Calculated properties

According to RPBE//rev-vdW-DF2, O adlayer on the Al-terminated Ni2Al3(10-11) surface (A = 1.21 nm²) (remark: not checked against measurements; the surface itself rearranges; lies above a mixture of thinner and denser layers in rev-vdW-DF2) has an average formation energy per adsorbate with respect to O2 gas, 8.3 adsorbates/nm² of -3.90 eV and an average formation energy per adsorbate with respect to O2 gas, 10.8 adsorbates/nm² of -3.87 eV.
At the HSE06 level, Pca2_1 Hf0.5Zr0.5O2:(Gd,Ge) with 6.25% Gd and 3.12% Ge on the cation sublattice and 1.56% charge-compensating V_O on the O sublattice (unstressed, one Zr15Hf14Gd2GeO63 special quasi-random structure, single-domain, long axis labelled 1, positive 3 along the polarization relative to the fluorite parent phase) (remark: not checked against measurements) shows a stiffness tensor element c44 of 75 GPa, a stiffness tensor element c55 of 64 GPa and a stiffness tensor element c66 of 104 GPa.
At the r2SCAN-D4//ωB97X-D3(BJ) level, the gas-phase dissociative ionization e⁻ + MnEt(CO)5 → Mn(CO)5⁺ + C2H5 + 2 e⁻ (remark: not checked against measurements) shows a thermochemical threshold at 0 K of 9.48 eV.
According to r²SCAN, an O atom (bonded to 2 Ga and 2 Zn; 2.96 Å from the defect) at interstitial H (charge +1; as a hydroxyl; nearest metals Zn at 2.3 Å, Zn at 2.4 Å, Zn at 2.5 Å, Ga at 2.8 Å and Zn at 2.8 Å) in In-Ga-Zn oxide (amorphous, 1:3:6 metal atomic ratio) (remark: such values missed their lab check; a learned potential made the glass) has a ¹⁷O quadrupole coupling constant (C_Q) of -2.41 MHz and a quadrupolar asymmetry of 0.48.
According to r2SCAN on HSE06 geometries, the Cd–Ga complex (Cd_{Ga}–Ga_{i}) in hexagonal GaN (charge +1, spin 1/2, about Cs symmetry, nucleus: N with 5 Ga at 2.00 to 2.17 Å, 2.02 Å from the atom with the most spin, mean of 2 alike) (remark: this charge is never the stable one; in a test radical the isotropic part was over 25% off the all-electron value) has an isotropic ¹⁴N hfcc of 35.5 MHz and a ¹⁴N dipolar HFCC A_dip (A∥ = A_iso + 2A_dip) of 2.76 MHz.
At the G0W0@ωB97X-D3(BJ)//ωB97X-D3(BJ) level, gaseous AlF2(NH2) (name: amidodifluoroaluminium) (remark: not checked against measurements) shows a BE of occupied level 8 (levels counted from the highest, degeneracies grouped) of 17.4 eV, a BE of occupied level 9 (levels counted from the highest, degeneracies grouped) of 27.0 eV and a BE of occupied level 10 (levels counted from the highest, degeneracies grouped) of 36.5 eV.
According to DD-r2SCAN, the Ca–vacancy complex (Ca_{Al}–v_{O}) in α-Al2O3 (R-3c) (lowest formation energy configuration for each q) (remark: not checked against measurements) has a relaxation volume of the defect with charge -1, electron chemical potential at the VBM of 9.5 Å3, a relaxation volume in charge state -1 with the Fermi level at the conduction band minimum of 1.4 Å3, a formation energy shift per percent of tensile biaxial (001) strain, q = -1, at EF = EV of -411 meV/%, a strain derivative of the defect formation energy for uniaxial stress along [100] (tensile strain positive), charge state -1, EF at the VBM, minimum over defect orientations of -147 meV/% and a max ∂E_form/∂ε for [100] uniaxial stress, tension positive, maximum taken over orientations, charge state q = -1, εF = VBM of -140 meV/%.
According to r²SCAN, Si interstitial in a-Ta40W35Si25 (inserted into the largest voids, then relaxed, average over sites) (remark: a learned potential made the glass) has an electrons lost by Si at its resting site (Bader analysis) of -0.74 e, a Si Bader volume at the local minimum of 14.9 Å3, a magnetic moment of Si at its equilibrium site of 0 μ_B and a distance from Si to its nearest neighbor at rest of 2.37 Å.
At the rev-vdW-DF2 level, atomic fluorine adsorbed on the scandium-terminated (010) surface of ScSi (axis convention c < a < b, Γ_F = 1.7 nm⁻², preferred site) shows a lowest of the three vibrational frequencies of F (host atoms fixed) of 141 cm^-1, a middle of three vibrational eigenfrequencies with only the F atom free to move of 181 cm^-1 and a frequency ν of the stiffest of the three localized F modes with the host held fixed of 328 cm^-1.
According to r2SCAN+rVV10, Hf0.5Zr0.5O2 (Pca2₁) (coherent with the (011) plane of the polar phase at -3% biaxial strain, in its own most stable orientation, one SQS supercell (Hf16Zr16O64)) (remark: not checked against measurements) has a total energy relative to the ferroelectric orthorhombic (Pca2_1) film of 0.0 meV per formula unit.
According to r2SCAN+rVV10 with HSE06 band edges, interstitial Fe in rhombohedral Sb2Te3 (R-3m) (in the growth that favours it most, with chemical potentials relative to the elements of 0 eV for Fe) (remark: an unsure finite-size correction; a lower state may be missing; not checked against measurements) has a charge-state +2 formation energy (EF at the VB maximum) of 1.07 eV, a charge-state +1 formation energy (EF at the VB maximum) of 1.17 eV, a charge-state 0 formation energy (EF at the VB maximum) of 1.53 eV and a formation energy for EF in the middle of the band gap of 1.39 eV.
At the HSE06 level, monoclinic HfO2 (P21/c) alloyed with La and V at 6.25% and 6.25% of the metal sites, respectively (fully relaxed Hf28La2V2O64 supercell, one special quasi-random structure) (remark: not checked against measurements) shows a calculated band gap (counting any defect levels) of 3.61 eV.
At the PBEsol on r2SCAN geometries level, Co replacing Ir at the peak of the γ-surface path for a 1/6[11-2] displacement on (111) in Ir (Fm-3m) (remark: not checked against measurements; this method finds another magnetic state) shows a segregation energy at the site closest to the fault plane (negative = bound) of -0.063 eV and a segregation energy E_seg on the site near the fault with the lowest r2SCAN energy, which this method does not place lowest, negative when bound of -0.017 eV.
At the HSE06 level, a W interstitial in C-type Sc2O3 (remark: a lower state may be missing; spin-orbit coupling matters here, and is left out; less sure for a partly filled d or f shell; a charge may not be stable; the host's gap may be too narrow; this method missed its lab check) shows a (3+/2+) CTL above the VBM of 3.07 eV, a (3+/2+) CTL below the CBM of 2.65 eV, a (2+/+) CTL above the VBM of 3.28 eV and a (2+/+) CTL below the CBM of 2.43 eV.
According to DD-r2SCAN, Ca on Ga's site next to Li on Ga's site in beta-Ga2O3 (C2/m) (in its lowest form at each charge) (remark: not checked against measurements) has a relaxation volume of the defect with charge -1, electron chemical potential at the VBM of 10.7 Å3, a relaxation volume in charge state -1 with the Fermi level at the conduction band minimum of 3.5 Å3, a formation energy shift per percent of tensile biaxial (001) strain, q = -1, at EF = EV of -300 meV/% and a slope of defect formation energy vs. tensile strain, uniaxial stress along [100], charge -1, Fermi level at the valence band edge of -85 meV/%.
According to PBEsol ΔSCF on r2SCAN+rVV10 geometries, a C atom (bonded to H, 2 C and Ru; one of 8 alike) of intact adsorbed RuCp2 on bare Si0.5Ge0.5(100), with buckled dimers (p(2×2)) (coverage 0.82 per nm²) (remark: its lab check passed, but had no case like this; one random arrangement of the alloy; partly dissociated, with a bond stretched by over 18%; less sure, as electrons probably drifted into a level that the hole pulls down) has a C 1s BE (vs. E_vac of the adsorbate-free surface, one-point calibration to experiment) of 290.07 eV.